First-principles data

LAK on r2SCAN geometries predicts that a Ga atom (bonded to 4 O; 3.52 Å from the defect) at interstitial H (charge -1; as H on metal; nearest metals Ga at 1.6 Å, Ga at 2.5 Å, Zn at 2.6 Å, Ga at 2.9 Å and Ga at 3.1 Å) in Ga-Zn-O in the amorphous phase (Ga:Zn at. ratio 2:1) (remark: such values missed their lab check; a learned potential made the glass; usually not the lowest form at this charge) has a NQCC C_Q for Ga-71 of -18.6 MHz. DFT-r2SCAN predicts that a Ga atom (bonded to 6 O; 3.94 Å from the defect) at interstitial H (charge -1; as H on metal; nearest metals In at 1.9 Å, In at 1.9 Å, Ga at 2.6 Å, In at 3.2 Å and Ga at 3.3 Å) in In-Ga-O in the amorphous phase (In:Ga at. ratio 2:1) (remark: such values missed their lab check; a learned potential made the glass; usually not the lowest form at this charge; includes a lasting rearrangement of the glass) has a NQCC C_Q for Ga-71 of -12.8 MHz and an EFG asymmetry parameter η of 0.78. DFT-r2SCAN gives a Ga atom (bonded to 4 O; 3.84 Å from the defect) at an O vacancy holding one H (charge +1; as H on metal; the missing O was bonded to 1 In and 2 Ga; nearest metals Ga at 1.8 Å, In at 2.3 Å, Ga at 3.0 Å, Ga at 3.6 Å and Ga at 3.7 Å) in amorphous In-Ga oxide (In:Ga = 1:5) (remark: such values missed their lab check; a learned potential made the glass; includes a lasting rearrangement of the glass; the sign means little, as η is near 1) a NQCC C_Q for Ga-71 of -19.4 MHz and an EFG asymmetry parameter η of 0.90. LAK on r2SCAN geometries predicts that a Ga atom (bonded to 4 O; 2.62 Å from the defect) at interstitial H (charge -1; as H on metal; nearest metals Zn at 1.7 Å, Zn at 1.7 Å, Ga at 2.6 Å, Ga at 3.1 Å and In at 3.3 Å) in amorphous 1:4:1 indium-gallium-zinc oxide (remark: such values missed their lab check; a learned potential made the glass; usually not the lowest form at this charge) has a NQCC C_Q for Ga-71 of -15.1 MHz. LAK on r2SCAN geometries gives a Ga atom (bonded to 4 O at 1.83 to 1.87 Å) (the higher in coupling of 2 such) in Ga-Zn-O in the amorphous phase (Ga:Zn at. ratio 5:1) (quenched structure 8, no defects) (remark: such values missed their lab check; a learned potential made the glass) a NQCC C_Q for Ga-71 of 19.5 MHz. HSE06 on r2SCAN geometries predicts that a Ga atom (bonded to 5 O; 2.64 Å from the defect) (the lower in coupling of 2 such) at an O vacancy holding two H (charge +2; as one H on metal and a hydroxyl; the missing O was bonded to 3 Ga; nearest metals Ga at 1.7 Å, Ga at 2.1 Å, Ga at 2.9 Å, Ga at 3.3 Å and Ga at 3.4 Å) in Ga₂O₃ (amorphous) (remark: such values missed their lab check; a learned potential made the glass) has a NQCC C_Q for Ga-71 of -24.7 MHz. DFT-r2SCAN gives a Ga atom (bonded to 5 O; 3.53 Å from the defect) at an O vacancy holding two H (charge 0; as two H on metals; the missing O was bonded to 2 In and 2 Ga; nearest metals Ga at 1.6 Å, Ga at 1.9 Å, In at 2.9 Å, In at 3.4 Å and In at 3.5 Å) in amorphous 3:2:1 indium-gallium-zinc oxide (remark: such values missed their lab check; a learned potential made the glass; includes a lasting rearrangement of the glass) a NQCC C_Q for Ga-71 of 9.1 MHz and an EFG asymmetry parameter η of 0.47. HSE06 on r2SCAN geometries gives a Ga atom (bonded to 4 O; 3.44 Å from the defect) at an O vacancy holding one H (charge +1; as H on metal; the missing O was bonded to 1 In and 2 Ga; nearest metals Ga at 1.9 Å, Ga at 1.9 Å, In at 2.4 Å, In at 3.4 Å and Ga at 3.5 Å) in In-Ga-O in the amorphous phase (In:Ga at. ratio 1:1) (remark: such values missed their lab check; a learned potential made the glass) a NQCC C_Q for Ga-71 of 17.6 MHz. LAK on r2SCAN geometries gives a Ga atom (bonded to 4 O at 1.82 to 1.90 Å) (the higher in coupling of 2 such) in amorphous In-Ga-Zn oxide (In:Ga:Zn = 2:1:3) (defect-free, quenched sample 7) (remark: such values missed their lab check; a learned potential made the glass) a NQCC C_Q for Ga-71 of 19.7 MHz. HSE06 on r2SCAN geometries gives a Ga atom (bonded to 4 O; 3.26 Å from the defect) at interstitial H (charge +1; as a hydroxyl; nearest metals In at 2.7 Å, In at 2.8 Å, In at 3.0 Å, Ga at 3.2 Å and Ga at 3.3 Å) in low-density non-crystalline InGaZnO₄ (mass density 5.53 g/cm³) (remark: such values missed their lab check; a learned potential made the glass; includes a lasting rearrangement of the glass) a NQCC C_Q for Ga-71 of 18.0 MHz. LAK on r2SCAN geometries gives a Ga atom (neighbours O at 1.81, 1.83 and 1.94 Å; H at 1.61 Å; nearest metal Ga at 3.05 Å; 1.61 Å from the defect) at an O vacancy holding two H (charge 0; as two H on metals; the missing O was bonded to 1 Ga and 2 Zn; nearest metals Ga at 1.8 Å, Zn at 2.0 Å, Zn at 2.1 Å, Zn at 2.8 Å and Zn at 3.7 Å) in Ga-Zn-O in the amorphous phase (Ga:Zn at. ratio 1:1) (remark: such values missed their lab check; a learned potential made the glass) a NQCC C_Q for Ga-71 of 17.4 MHz and an EFG asymmetry parameter η of 0.20. DFT-r2SCAN predicts that a Ga atom (bonded to 4 O; 2.59 Å from the defect) at interstitial H (charge -1; as a hydroxyl; nearest metals Zn at 2.4 Å, In at 2.6 Å, Ga at 2.6 Å, Ga at 2.6 Å and Zn at 2.7 Å) in amorphous In-Ga-Zn oxide (In:Ga:Zn = 1:3:6) (remark: such values missed their lab check; a learned potential made the glass; metals trap two of the electrons, and in HSE06 such forms are almost never as stable as charge +1) has a NQCC C_Q for Ga-71 of -7.5 MHz and an EFG asymmetry parameter η of 0.78. HSE06 on r2SCAN geometries predicts that a Ga atom (bonded to 4 O; 3.52 Å from the defect) at an O vacancy (charge +2; the missing O was bonded to 1 In, 1 Ga and 2 Zn; nearest metals Ga at 2.5 Å, In at 2.6 Å, Zn at 2.6 Å, Zn at 3.4 Å and Ga at 3.5 Å) in amorphous 1:2:1 indium-gallium-zinc oxide (remark: such values missed their lab check; a learned potential made the glass) has a NQCC C_Q for Ga-71 of -22.9 MHz. HSE06 on r2SCAN geometries predicts that a Ga atom (neighbours O at 1.85, 1.87, 1.87 and 1.90 Å; nearest metal Ga at 3.09 Å; 2.34 Å from the defect) at an O vacancy (charge +2; the missing O was bonded to 1 In and 2 Ga; nearest metals Ga at 2.0 Å, Ga at 2.3 Å, In at 2.5 Å, Ga at 2.9 Å and Ga at 3.1 Å) in amorphous In-Ga oxide (In:Ga = 1:2) (remark: such values missed their lab check; a learned potential made the glass) has a NQCC C_Q for Ga-71 of 35.1 MHz and an EFG asymmetry parameter η of 0.12. LAK on r2SCAN geometries predicts that a Ga atom (bonded to 4 O and 1 H; to 4 O without the defect; 1.76 Å from the defect) at an O vacancy with one H 3.7 Å away (charge -1; as H on metal; the missing O was bonded to 1 In, 1 Ga and 2 Zn; the metals nearest to the vacant site are Zn at 1.6 Å, In at 2.0 Å, In at 2.2 Å, Zn at 2.3 Å and Ga at 3.0 Å) in amorphous 4:2:3 indium-gallium-zinc oxide (remark: such values missed their lab check; a learned potential made the glass; it may ionize in a larger cell; metals trap two of the electrons, and in HSE06 such forms are almost never as stable as charge +1) has a NQCC C_Q for Ga-71 of 9.9 MHz. LAK on r2SCAN geometries gives a Ga atom (bonded to 4 O; 2.80 Å from the defect) at interstitial H (charge +1; as a hydroxyl; nearest metals Ga at 2.4 Å, Ga at 2.6 Å, Ga at 2.8 Å, In at 3.1 Å and Zn at 3.1 Å) in amorphous 2:1:1 indium-gallium-zinc oxide (remark: such values missed their lab check; a learned potential made the glass) a NQCC C_Q for Ga-71 of 20.6 MHz.